Simulation summary

Pt on GaP(001) was studied in r2SCAN with HSE06 band edges (remark: this method failed a lab check: a barrier's change between two contacts on one III–V crystal; this method failed a lab check: a barrier's change between two nitrides or other such compounds on Si or Ge), where its Schottky barrier to the conduction band equals 1.29 eV and its Schottky barrier to the valence band equals 0.939 eV. In experiments on Pt on GaP, the Schottky barrier for electrons is 1.45 eV (300 K, n-type, chemically etched surface, photoresponse) and the Schottky barrier for holes is 0.84 eV ((110) face, laterally homogeneous, image-force corrected, I/V). the rhombohedral MgAl<sub>2</sub>Se<sub>4</sub> (0001)/rhombohedral RbLaO<sub>2</sub> (0001) interface was studied in r2SCAN+rVV10 with HSE06 band edges, where its VBO (film relative to the substrate) equals -1.51 eV and its CBO (film relative to the substrate) equals -4.29 eV.